Calculated properties

| compound | space group | method | result |
|---|---|---|---|
| tetragonal V2RhIr | P4/mmm | r2SCAN meta-GGA | main component Vzz of the EFG tensor at Ir 10.5 ×10²¹ V/m²; Ir-site field-gradient asymmetry parameter 0.26; magnitude of CQ(Ir) 207 MHz; maximum iridium nuclear quadrupole resonance (NQR) frequency 105 MHz |
| tetragonal PrTiGe | P4/nmm | r2SCAN meta-GGA | main component Vzz of the EFG tensor at Ti -0.68 ×10²¹ V/m²; Ti-site field-gradient asymmetry parameter 0.84; magnitude of CQ(Ti) 4.04 MHz; maximum titanium nuclear quadrupole resonance (NQR) frequency 0.800 MHz; main component Vzz of the EFG tensor at Ge 3.27 ×10²¹ V/m²; Ge-site field-gradient asymmetry parameter 0.07 |
| C24H16HgMn2N4S6Sb2 | P-1 | r2SCAN+rVV10 | main component Vzz of the EFG tensor at Hg -66.5 ×10²¹ V/m²; Hg-site field-gradient asymmetry parameter 0.11 |
| monoclinic La8IrAg2 | C2/m | r2SCAN meta-GGA | main component Vzz of the EFG tensor at Ir 9.70 ×10²¹ V/m²; Ir-site field-gradient asymmetry parameter 0.60; magnitude of CQ(Ir) 191 MHz; maximum iridium nuclear quadrupole resonance (NQR) frequency 101 MHz |
| monoclinic Cu8AuAl2 | C2/m | r2SCAN meta-GGA | main component Vzz of the EFG tensor at Au 4.21 ×10²¹ V/m²; Au-site field-gradient asymmetry parameter 0.92; magnitude of CQ(Au) 55.7 MHz; maximum gold nuclear quadrupole resonance (NQR) frequency 31.5 MHz |
| tetragonal RhAuIn2 | P4/mmm | r2SCAN meta-GGA | main component Vzz of the EFG tensor at Au 4.89 ×10²¹ V/m²; Au-site field-gradient asymmetry parameter 0.00; magnitude of CQ(Au) 64.7 MHz; maximum gold nuclear quadrupole resonance (NQR) frequency 32.3 MHz |
| monoclinic CsK2HgF6 | P2_1/c | r2SCAN meta-GGA | main component Vzz of the EFG tensor at Hg -18.6 ×10²¹ V/m²; Hg-site field-gradient asymmetry parameter 0.26; magnitude of CQ(Hg) 174 MHz; maximum mercury nuclear quadrupole resonance (NQR) frequency 88.1 MHz |
| orthorhombic Cr3PtB3 | Cmcm | r2SCAN meta-GGA | main component Vzz of the EFG tensor at Pt 16.6 ×10²¹ V/m²; Pt-site field-gradient asymmetry parameter 0.90 |
| Pb4HgBr8 | C2/m | r2SCAN+rVV10 | main component Vzz of the EFG tensor at Hg -2.55 ×10²¹ V/m²; Hg-site field-gradient asymmetry parameter 0.58; magnitude of CQ(Hg) 23.9 MHz; maximum mercury nuclear quadrupole resonance (NQR) frequency 12.6 MHz |
| K2IrTe3O12 | C2/m | r2SCAN meta-GGA | main component Vzz of the EFG tensor at Ir 22.5 ×10²¹ V/m²; Ir-site field-gradient asymmetry parameter 0.79 |
| monoclinic Ca2Pt2Sb | C2/c | r2SCAN meta-GGA | main component Vzz of the EFG tensor at Pt 35.6 ×10²¹ V/m²; Pt-site field-gradient asymmetry parameter 0.58 |
| Rb2TlIrCl6 | Pmmn | r2SCAN+rVV10 | main component Vzz of the EFG tensor at Ir 0.40 ×10²¹ V/m²; Ir-site field-gradient asymmetry parameter 0.05; magnitude of CQ(Ir) 7.87 MHz; maximum iridium nuclear quadrupole resonance (NQR) frequency 3.93 MHz |
| tetragonal Ni3Pt | P4/mmm | r2SCAN meta-GGA | main component Vzz of the EFG tensor at Pt 7.66 ×10²¹ V/m²; Pt-site field-gradient asymmetry parameter 0.00 |
| monoclinic CsAuPSe2S | C2/m | r2SCAN+rVV10 | main component Vzz of the EFG tensor at Au -49.1 ×10²¹ V/m²; Au-site field-gradient asymmetry parameter 0.06 |
| trigonal KHgSbBr6 | P312 | r2SCAN+rVV10 | main component Vzz of the EFG tensor at Hg -0.026 ×10²¹ V/m²; Hg-site field-gradient asymmetry parameter 0.00 |
| orthorhombic La2Au | Pnma | r2SCAN meta-GGA | main component Vzz of the EFG tensor at Au -11.3 ×10²¹ V/m²; Au-site field-gradient asymmetry parameter 0.49; magnitude of CQ(Au) 150 MHz; maximum gold nuclear quadrupole resonance (NQR) frequency 77.7 MHz |